Calculated properties

We ran r2SCAN on TaNb<sub>3</sub>O<sub>8</sub> (Cmmm, No. 65) (remark: doubtful) and found that its mean distance between the tantalum site and the 6 closest atoms is 2.016 Å. When CuNi (P-6m2, No. 187) is calculated with PBEsol (remark: doubtful), the electronic density of states near the Fermi level (within about 0.2 eV) is 1.250 states/eV per atom. We ran PBE+SOC on Li<sub>2</sub>AsPS<sub>6</sub> (Cm, No. 8) (+2% (100) biaxial strain) and found that its electron effective mass m* is 2.29 m_0. We ran PBE on Al<sub>7</sub>Ni<sub>3</sub>MoW (P312, No. 149) and found that its calculated E<sub>gap</sub> is 0.0 eV. When In<sub>3</sub>Ni<sub>2</sub> (P-3m1, No. 164) (+1% (0001) biaxial strain) is calculated with PBE, the electronic density of states near the Fermi level (within about 0.2 eV) is 0.370 states/eV per atom and the half-trace of the in-plane stress tensor (compression negative) is 1.720 GPa. We ran PBE+SOC on fcc platinum and found that its electronic density of states near the Fermi level (within about 0.2 eV) is 1.581 states/eV per atom and its Fermi velocity averaged over the Fermi surface is 4.054 10⁵ m/s. When Si<sub>5</sub>C<sub>3</sub> (P-43m, No. 215) (+1.5% (001) biaxial strain) is calculated with HSE06, the calculated E<sub>gap</sub> is 0.3 eV. When Heusler SnCo<sub>2</sub>Zr (Fm-3m, No. 225) is calculated with vdW-DF-C09 (remark: doubtful: the smearing may have much effect on the result), the electronic density of states near the Fermi level (within about 0.2 eV) is 0.582 states/eV per atom, the Fermi velocity averaged over the Fermi surface is 2.422 10⁵ m/s, the DOS spin polarization near E<sub>F</sub> is -11.66 % and the highest spin magnetic moment among all atomic sites is 0.904 μ_B.